Calculated properties

Compound  System  Method  Remark  Thermochemical onset at 0 K [eV]
gas-phase dissociative ionization e⁻ + Y(iPr)Cl2 → Y(iPr)Cl⁺ + Cl + 2 e⁻  -  PBE0-D3(BJ)//ωB97X-D3(BJ)  not checked against measurements  10.88
gas-phase dissociative electron attachment e⁻ + InF3(NCMe) → InF3⁻ + MeCN  NCMe: acetonitrile  CCSD(T)//ωB97X-D3(BJ)  not checked against measurements  -1.31
gas-phase dissociative ionization e⁻ + Co(CO)(NO)(py) → Co(NO)(py) + CO⁺ + 2 e⁻  py: pyridine  B2GP-PLYP-D3(BJ)//ωB97X-D3(BJ)  not checked against measurements; the double hybrid and the other functionals disagree  10.52
the gas-phase ion-pair formation e⁻ + GaMe(OSiMe3) → GaMe⁺ + OSiMe3⁻ + e⁻  -  CCSD(T)//ωB97X-D3(BJ)  not checked against measurements  8.01
gas-phase dissociative electron attachment e⁻ + Pt(OH)(hfac) → Pt(hfac) + OH⁻  hfac: hexafluoroacetylacetonato  PBE0-D3(BJ)//ωB97X-D3(BJ)  not checked against measurements  1.85
gas-phase dissociative ionization e⁻ + Mg(OH)(hfac) → Mg(hfac)⁺ + OH + 2 e⁻  hfac: hexafluoroacetylacetonato  ωB97M-V//ωB97X-D3(BJ)  not checked against measurements  11.52
reaction BF₃(py)(g) + e⁻ → BF₂(py)(g) + F⁻(g)  py: pyridine  CCSD(T)//ωB97X-D3(BJ)  not checked against measurements  2.49
gas-phase dissociative electron attachment e⁻ + CrCp(CO)2(NO) → Cr(CO)2(NO)⁻ + Cp  -  PBE0-D3(BJ)//ωB97X-D3(BJ)  not checked against measurements; the double hybrid and the other functionals disagree  2.74
gas-phase dissociative electron attachment e⁻ + PMe2(tBu) → PMe2 + tBu⁻  -  PBE0-D3(BJ)//ωB97X-D3(BJ)  not checked against measurements  2.84
the gas-phase dissociative ionization e⁻ + Ru(CO)4(py) → Ru(CO)4⁺ + pyridine + 2 e⁻  py: pyridine  r2SCAN-D4//ωB97X-D3(BJ)  not checked against measurements  8.86
gas-phase dissociative ionization e⁻ + W(CO)4(NCMe) → W(CO)4 + MeCN⁺ + 2 e⁻  NCMe: acetonitrile  ωB97M-V//ωB97X-D3(BJ)  not checked against measurements  13.53
gas-phase dissociative electron attachment e⁻ + Y(NMe2)2(OH) → Y(NMe2)2⁻ + OH  -  B2GP-PLYP-D3(BJ)//ωB97X-D3(BJ)  not checked against measurements  4.67
the gas-phase dissociative ionization e⁻ + FeCpEt(CO)2 → FeCp(CO)2 + C2H5⁺ + 2 e⁻  -  PBE0-D3(BJ)//ωB97X-D3(BJ)  not checked against measurements  9.69
gas-phase dissociative ionization e⁻ + YCp2H → YCp2⁺ + H + 2 e⁻  -  ωB97M-V//ωB97X-D3(BJ)  not checked against measurements  7.95
the gas-phase ion-pair formation e⁻ + Co(CO)2(NO)(SMe2) → Co(CO)2(NO)⁻ + Me2S⁺ + e⁻  -  B2GP-PLYP-D3(BJ)//ωB97X-D3(BJ)  not checked against measurements  8.17
reaction TiF₄(NH₃)(g) + e⁻ → TiF₄⁺(g) + NH₃(g) + 2e⁻  -  CCSD(T)//ωB97X-D3(BJ)  not checked against measurements  15.27
gas-phase dissociative ionization e⁻ + BMe2(CH2Ph) → BMe2⁺ + CH2Ph + 2 e⁻  -  B2GP-PLYP-D3(BJ)//ωB97X-D3(BJ)  not checked against measurements; spin-contaminated  9.97
gas-phase dissociative ionization e⁻ + NbF4(NEtMe) → NbF3(NEtMe) + F⁺ + 2 e⁻  -  ωB97M-V//ωB97X-D3(BJ)  not checked against measurements  22.64
the gas-phase dissociative ionization e⁻ + BH2(NMe2) → BH2 + NMe2⁺ (rearranged) + 2 e⁻  -  B2GP-PLYP-D3(BJ)//ωB97X-D3(BJ)  not checked against measurements  11.33
gas-phase dissociative ionization of SnF[N(SiMe3)2] by electron impact into SnF⁺, neutral N(SiMe3)2 and 2 electrons  hmds: bis(trimethylsilyl)amido  r2SCAN-D4//ωB97X-D3(BJ)  not checked against measurements  10.74
gas-phase ion-pair formation e⁻ + SiF3(SMe) → SiF3⁻ + SMe⁺ (rearranged) + e⁻  -  B2GP-PLYP-D3(BJ)//ωB97X-D3(BJ)  not checked against measurements  9.53
gas-phase dissociative ionization e⁻ + TaCl2(NMe2) → TaCl2 + NMe2⁺ (rearranged) + 2 e⁻  -  r2SCAN-D4//ωB97X-D3(BJ)  not checked against measurements; a ground state's spin is unsure  9.90
gas-phase dissociative electron attachment e⁻ + Hf(OMe)3(OSiMe3) → Hf(OMe)3⁻ + OSiMe3  -  ωB97M-V//ωB97X-D3(BJ)  not checked against measurements  5.66
gas-phase dissociative electron attachment e⁻ + Mg(NHMe)(NEtMe) → Mg(NEtMe)⁻ + NHMe  -  PBE0-D3(BJ)//ωB97X-D3(BJ)  not checked against measurements  1.89